Computed values

An inhibitor layer of CF3COOH (bound by CF3COOH + OH* → C2O2F3* + H2O) on amorphous SiO2 with 4.1 OH/nm² (1.45 nm² slab cell, inhibitor loading 0.7 molecules/nm²) was studied in r²SCAN+rVV10 (remark: one patch of a glass that a learned potential made; the slab has a lower form), where its fraction of surface area covered by the molecules' vdW spheres equals 0.17, its maximum pinhole diameter equals 10.9 Å and its average elevation of the molecules' outermost atoms above the surface equals 2.2 Å.
Within r²SCAN+rVV10, an inhibitor layer of 1-hexyne (bound by BuCCH → C6H9* + ½ H2) on bare Cu(111) (1.48 nm² cell, 0.7 molecules per nm²) is found to have a fraction of surface area covered by the molecules' vdW spheres of 0.23, a maximum pinhole diameter of 8.6 Å and an average elevation of the molecules' outermost atoms above the surface of 4.4 Å.
Within r²SCAN+rVV10, an inhibitor layer of (dimethylamino)trimethylsilane (bound by SiMe3(NMe2) → SiC5H14N* + ½ H2) on W(110) (clean surface) (1.48 nm² slab cell, inhibitor loading 0.7 molecules/nm²) is found to have a fraction of surface area covered by the molecules' vdW spheres of 0.29, a maximum pinhole diameter of 7.6 Å and an average elevation of the molecules' outermost atoms above the surface of 5.4 Å.
Within r²SCAN+rVV10, an inhibitor layer of CF3COOH (bound by CF3COOH → C2O2F3* + ½ H2) on Ru(0001) (clean surface) (1.57 nm² slab cell, inhibitor loading 0.6 molecules/nm²) is found to have a fraction of surface area covered by the molecules' vdW spheres of 0.12, a maximum pinhole diameter of 10.9 Å and an average elevation of the molecules' outermost atoms above the surface of 4.7 Å.
Within r²SCAN+rVV10, an inhibitor layer of pentanenitrile (bound by BuCN → C5H8N* + ½ H2) on bare Mo(110) (1.54 nm² cell, 0.7 molecules per nm²) is found to have a fraction of surface area covered by the molecules' vdW spheres of 0.22, a maximum pinhole diameter of 8.3 Å and an average elevation of the molecules' outermost atoms above the surface of 4.0 Å.
Within r²SCAN+rVV10, a full inhibitor layer of N,N-dimethylaniline (bound by PhNMe2 → PhNMe2*) on amorphous Al2O3 with 7.2 OH/nm² (1.11 nm² slab cell, inhibitor loading 0.9 molecules/nm²) (remark: another form might fill its gaps; one patch of a glass that a learned potential made; the slab has a lower form; this layer may not form) is found to have a fraction of surface area covered by the molecules' vdW spheres of 0.43, a maximum pinhole diameter of 6.0 Å and an average elevation of the molecules' outermost atoms above the surface of 2.6 Å.